Within rev-vdW-DF2, Mo(NH)(CO)3* → MoN(CO)3* + H* on the Mo/N-terminated β-Mo2N(001) surface is found to have a N-H distance in the transition state (breaking bond) of 1.46 Å, a magnitude of the transition state's imaginary frequency (rigid slab) of 1224 cm-1, a net Bader charge on the adsorbate in the transition state of -2.32 e and a zero-point correction to the forward barrier of -0.22 eV.
Within r2SCAN+rVV10, the etch step SF6(g) → 3 F (each on 1 Al) + SF3 (near the surface, with no covalent bond to it), where the SF3 is held as a cation (SF6 breaking its S-F bond) on bare Al(111) (1.10 nm² cell) (remark: not checked against measurements; a structure isn't fully relaxed) is found to have an activation barrier (from the adsorbed state) of 0.31 eV, a transition-state energy (relative to the separated reactants) of 0.12 eV, a reverse barrier of 4.81 eV and an overall barrier (largest rise from any state to a later one) of 0.31 eV.
antipolar orthorhombic (Pbca) HfO2 with Se on 6.25% of the anion sites (stress-free, Hf32O60Se4 cell) was studied in r2SCAN+rVV10, where its volume per cation site equals 34.51 Å³.
The reaction [C4H9S]* + MoO2Cl2 → Cl* + [C4H9S]MoO2Cl* at a full inhibitor layer of butanethiol (bound by BuSH → C4H9S* + ½ H2; 5.7 per nm²), less one molecule per cell, on pristine Ru(0001) (1.57 nm² cell, gas at 10 Pa) was studied in transition-state theory on r2SCAN+rVV10 (remark: not checked against measurements; from a constrained structure, not a true saddle; the adsorbed precursor is ionized, so this holds only at about one per cell; the separated products may be too high; the top may be a constrained point on the way into the layer; with estimated vibrations), where its log10 of the net rate per site in s⁻¹, ignoring competing reactions (250 °C) equals -0.5, its log10 of the net rate per site in s⁻¹, ignoring competing reactions (400 °C) equals -0.5 and its log10 of the net rate per site in s⁻¹, ignoring competing reactions (550 °C) equals -0.4.
an isolated neutral Sr–Sn atom pair (lowest electronic state found, head-on collision, by centre-of-mass energy) was studied in scalar-relativistic LDA (remark: not checked against measurements), where its distance of closest approach (at 1 eV) equals 2.291 Å, its distance of closest approach (at 3 eV) equals 2.104 Å, its distance of closest approach (at 10 eV) equals 1.813 Å, its distance of closest approach (at 30 eV) equals 1.526 Å, its distance of closest approach (at 100 eV) equals 1.207 Å and its distance of closest approach (at 300 eV) equals 0.937 Å.
the reaction Ir(acac)3* + H* → Ir(acac)2* + Hacac* on Al/Ir-terminated IrAl(110) (Hacac: acetylacetone (enol), acac: acetylacetonate) was studied in RPBE//rev-vdW-DF2 (remark: this method puts whole depositions too far uphill), where its reaction energy (each species adsorbed separately) equals -0.42 eV.
a short-circuited TiN(111)/Al0.67Sc0.33N(0001)/TiN(111) capacitor with a wurtzite film and Ti-terminated electrodes (8 cation planes thick, ordered alloy with zigzag chains of the rarer cation, rock-salt TiN strained to fit the film, abrupt single-domain model, with 2/3 N added for each outermost cation at its top interface, polarized toward the top interface) was studied in PBEsol with a finer k-mesh on r2SCAN+rVV10 geometries (remark: the same calculation in HSE06 missed its lab check; the electrode is strained by up to 5.6%), where its electron barrier (interface that the polarization points away from) equals 0.44 eV, its electron barrier (interface that the polarization points toward) equals 1.47 eV, its hole barrier (interface that the polarization points away from) equals 2.41 eV and its hole barrier (interface that the polarization points toward) equals 1.38 eV.
CH3CH2CH2C* → CH3CH2CHC* + H* on Mo(110) was studied in rev-vdW-DF2 (remark: not checked against measurements), where its reaction energy (each species adsorbed separately) equals -0.22 eV.
an O vacancy near the interface of amorphous HfO2 on amorphous InGaZn4O7 (1.8 Å into the amorphous InGaZn4O7 from interface 1, at a site bonded to 1 Ga + 1 In + 2 Zn) was studied in HSE06 (remark: one site in one model; one charge is only metastable; the glass itself may hold the carrier; not converged with the cell's size; a lower structure may be missing; this method missed its lab check; includes rebonding), where its mass-weighted displacement ΔQ between the charge states (+2/0) equals 14.2 amu^½ Å.
Within ωB97M-V//ωB97X-D3(BJ), the gas-phase ion-pair formation e⁻ + AlF2(NH2) → AlF2⁺ + NH2⁻ + e⁻ (remark: not checked against measurements) is found to have a thermochemical threshold energy at 0 K of 12.57 eV.
Within HSE06 ΔSCF on r2SCAN geometries, the nearest metal to an H on metal at an O vacancy holding one H (charge +1) in amorphous Ga-Zn oxide (Ga:Zn = 1:1) (remark: not checked against measurements; a learned potential made the glass; some sites include a lasting rearrangement of the glass) is found to have a scatter (1σ) of the core-level Zn 2p binding-energy shift (over 4 sites where that is Zn) of 0.13 eV.
the gas-phase reaction Zn(NMe2)(OiPr) → Zn(NMe2) + OiPr was studied in r2SCAN-D4//PBE0-D3(BJ) (remark: not checked against measurements), where its bond dissociation enthalpy at 298 K equals 341.8 kJ/mol.
Within r2SCAN, an O atom (bonded to 2 In and 1 Ga; 3.42 Å from the defect) (the lower in shift of 2 such) at interstitial H (charge +1; as a hydroxyl; nearest metals In at 2.5 Å, In at 2.7 Å, In at 2.7 Å, Ga at 2.8 Å and Ga at 2.9 Å) in amorphous InGaO_x (In/Ga = 3/1) (remark: not checked against measurements; a learned potential made the glass; includes a lasting rearrangement of the glass; without the cell's charged background, about 0.2 eV higher per unit of positive charge; with the core hole its sign may differ) is found to have an initial-state O 1s binding-energy shift (relative to its element's mean in the defect-free film) of -0.01 eV and an initial-state O 1s binding-energy shift (relative to the same atom without the defect) of 0.19 eV.
Within harmonic transition-state theory on r2SCAN+rVV10//rev-vdW-DF2, CH3O_ads → HCHO_ads + H_ads on silicon-terminated tetragonal MoSi2(112) (remark: the same calculation in rev-vdW-DF2 missed its lab check on barriers) is found to have a log10 of the forward rate constant in s⁻¹ (200 °C) of -5.9, a log10 of the forward rate constant in s⁻¹ (300 °C) of -2.7, a log10 of the forward rate constant in s⁻¹ (400 °C) of -0.4 and a log10 of the backward rate constant in s⁻¹ (300 °C, per site at unit coverages) of 0.3.
Within rev-vdW-DF2, S-site vacancy in a freestanding trigonal-prismatic (2H) MoS2 monolayer is found to have a most stable charge with Fermi level in mid gap of 0.00 e.
Within rev-vdW-DF2, Ta(HCl)(NH)Cl2* on the N-terminated ε-TaN(10-11) surface (remark: this method missed its lab check; some starts fell apart, so it may be short-lived) is found to have a formation energy (against Ta(s), HCl(g), NH3(g) and H2(g)) of -5.94 eV.
The etch step (*N)3SiF + CHF3(g) → (*N)2SiF2 + *N(CHF2) (CHF3 breaking the Si-N back bond) on amorphous Si3N4 surface bearing 4.3 fluorine atoms and 4.3 NH groups per square nanometer (at the Si that starts bonded to F at 1.58, N at 1.73, N at 1.77 and N at 1.80 Å, whose 1.73 Å bond breaks, 1.16 nm² cell) was studied in HSE06-D3(BJ)//r2SCAN+rVV10 (remark: one patch of a glass that a learned potential made; one site of one small amorphous model; the surface is metastable, as it has a lower form), where its computed gap of the thin slab with its surface states (before the step) equals 4.97 eV, its highest occupied level of the slab (before the step, relative to vacuum) equals -6.93 eV, its lowest unoccupied level of the slab (before the step, relative to vacuum) equals -1.96 eV and its computed gap of the thin slab with its surface states (at the transition state) equals 1.61 eV.
6.25 cat.% Ce-doped HfO2 in the antipolar o-phase (Pbca) with the dopant atoms progressively filling adjoining cation layers perpendicular to the b direction of the ferroelectric cell (stress-free, Hf30Ce2O64 cell) was studied in HSE06 on r2SCAN+rVV10 geometries (remark: not checked against measurements), where its energy relative to the polar Pca21 phase equals -10.1 meV per formula unit.
The reaction [C2H3O2]* + Hf(NMe2)4 → NMe2* + [C2H3O2]Hf(NMe2)3 (Hf(NMe2)4 = tetrakis(dimethylamido)hafnium) at a full inhibitor layer of acetic acid (bound by AcOH + OH* → C2H3O2* + H2O; 3.4 per nm²) on amorphous WO3 with 4.1 OH per nm² (a model of tungsten's native oxide) (1.46 nm² cell) was studied in HSE06-D3(BJ)//r2SCAN+rVV10 (remark: not checked against measurements; its electronic state is in doubt; may be too low, as electrons probably enter the slab's coarsely sampled conduction band; one patch of a glass that a learned potential made), where its reaction energy (from the separated reactants to the adsorbed products) equals -1.85 eV and its reaction energy (from the separated reactants to the separated products) equals -0.94 eV.
the second transition state in the aqueous cleavage of the Si-N bond of Si(OH)3-N(SiH3)2 (a cluster model of silicon nitride) by H2SO4 (3 further explicit waters, etchant at 1 mol/L, its parts already together, associative path; at this point: Si-N breaks) was studied in ωB97M-V/SMD//B3LYP-D4, where its Si-N Wiberg bond order (bond to the leaving group) equals 0.18, its intrinsic atomic orbital charge on the central Si equals 1.89 e and its intrinsic atomic orbital charge on the leaving N equals -1.14 e.
Within transition-state theory on ωB97M-V//r2SCAN+rVV10, the reaction C3H9OSi* + H* → C3H10OSi at a full inhibitor layer of (dimethylamino)trimethylsilane (bound by SiMe3(NMe2) + H* → SiC3H9* + C2H7N; 2.8 per nm²) on amorphous SiO2 surface bearing 4.1 OH groups per nm² (1.45 nm² cell) (remark: r2SCAN+rVV10 missed its lab check on layers' densities and losses; a lower path may exist; an unconfirmed saddle; one patch of a glass that a learned potential made; the slab has a lower form; with estimated vibrations) is found to have a Arrhenius activation energy of the forward reaction (250 °C) of 1.56 eV, a log10 of the rate constant of the forward reaction in s⁻¹ (250 °C) of -1.6 and a log10 of the reverse rate constant in s⁻¹ (250 °C) of 10.8.
Within B2GP-PLYP-D3(BJ)//ωB97X-D3(BJ), the gas-phase dissociative electron attachment e⁻ + Cr(acac)3 → Cr(acac)2⁻ + acac (acac: acetylacetonato) (remark: not checked against measurements) is found to have a thermochemical threshold energy at 0 K of 3.38 eV.
Mo-doped polar orthorhombic (Pca2_1) Hf0.5Zr0.5O2 with Mo on 12.5% of the cation sites and compensating vacancies on 6.25% of the cation sites (stress-free, one quasi-random Zr14Hf12Mo4O64 cell, single domain, axis 1 the long one and 3 along the polarization as counted from fluorite) was studied in r2SCAN+rVV10 (remark: not checked against measurements), where its piezoelectric constant e31 equals -2.17 C/m², its piezoelectric constant e32 equals -1.18 C/m², its piezoelectric constant e15 equals -0.28 C/m² and its piezoelectric constant e24 equals 0.27 C/m².
Ti on Sn's site in α-SnO in P4/nmm (with the pure elements as reservoirs) was studied in r2SCAN+rVV10 with HSE06 band edges (remark: an unsure finite-size correction; not checked against measurements), where its formation energy with Fermi level in mid gap equals -2.11 eV and its most stable charge with Fermi level in mid gap equals 1 e.
WF6 adsorbed on a free monolayer of h-BN (coverage 0.74 per nm², intact) was studied in rev-vdW-DF2//r2SCAN+rVV10 (remark: not checked against measurements), where its adsorption energy (negative if bound) equals -0.22 eV.
CH3 adsorbed on CoSi(100) exposing both Co and Si atoms was studied in optB88-vdW//rev-vdW-DF2 (remark: the same calculation in rev-vdW-DF2 missed its lab check), where its adsorption energy (negative if bound) equals -2.23 eV and its formation energy (against CH4(g) and H2(g)) equals 0.18 eV.
A substitutional Mg impurity at the Hf site (MgHf) in monoclinic HfO2 (charge -1, spin 1/2, about C1 symmetry, nucleus: O with 2 Hf at 1.98 to 2.00 Å and 1 Mg at 2.13 Å, 2.77 Å from the atom with the most spin) was studied in r2SCAN on HSE06 geometries (remark: this charge is never the stable one; in a test radical the isotropic part was over 25% off the all-electron value), where its isotropic ¹⁷O hyperfine coupling a equals -5.85 MHz and its axial ¹⁷O hyperfine coupling b (A∥ = a + 2b) equals -6.81 MHz.
F⁻-induced Si–N bond scission in Si(NH2)(OH)2-NHSiH3 (a cluster representing silicon nitride) in water (3 further explicit waters, etchant at 1 mol/L, associative path) was studied in DLPNO-CCSD(T)/CBS//B3LYP-D4 plus ωB97M-V/SMD solvation (remark: this method missed its lab check), where its Gibbs energy of the third intermediate relative to the separated reactants (adduct, 25 °C) equals 48.6 kJ/mol and its Gibbs energy of the product complex relative to the separated reactants (25 °C) equals 5.1 kJ/mol.
Within r2SCAN+rVV10, a free-standing (001)-cut slab of Pbca TiO2 (brookite) containing 6 layers of metal atoms (indexed on a 9.2 × 5.4 × 5.1 Å cell, with 5 H2O taken up on each face per 50 Å² cell) (remark: not checked against measurements; some molecules are loosely bound and turn easily; sensitive to the arrangement of H) is found to have a magnitude of the difference between its faces' vacuum levels of 0.74 eV and a change in ionisation energy from the bare film (from the bulk band edge, mean of both faces) of -1.12 eV.
A free-standing 4.97 nm thick (111) film of NiSi2 in Fm-3m (48 atomic layers, both faces Si-terminated and cut 0.78 Å above the next Ni layer, 300 K, current along [10-1], by projection on atomic spheres) was studied in r2SCAN, where its share of the ballistic conductance (layer 31 from the top, Si) equals 1.1 %, its share of the ballistic conductance (layer 32 from the top, Ni) equals 4.0 %, its share of the ballistic conductance (layer 33 from the top, Si) equals 1.1 %, its share of the ballistic conductance (layer 34 from the top, Si) equals 1.1 %, its share of the ballistic conductance (layer 35 from the top, Ni) equals 3.9 % and its share of the ballistic conductance (layer 36 from the top, Si) equals 1.1 %.
An O atom (bonded to 1 In, 1 Ga and 2 Zn; 2.97 Å from the defect) at an O vacancy (charge 0; the missing O was bonded to 1 In and 2 Zn; nearest metals Zn at 1.9 Å, In at 1.9 Å, Zn at 2.3 Å, Ga at 2.8 Å and Ga at 3.0 Å) in InGaZnO4 with an amorphous structure was studied in HSE06 on r2SCAN geometries (remark: such values missed their lab check; a learned potential made the glass), where its quadrupole coupling C_Q of ¹⁷O equals -3.01 MHz.
(Mg, Ta)-codoped w-GaN with Mg on 33.3% and Ta on 16.7% of cation sites (stress-free, one quasi-random Ga24Mg16Ta8N48 cell, uniform polarization reversal through the layered hexagonal structure) was studied in r2SCAN+rVV10, where its mean travel of the anions relative to the cations equals 1.178 Å and its effective charge of an anion over its travel equals -3.06 e.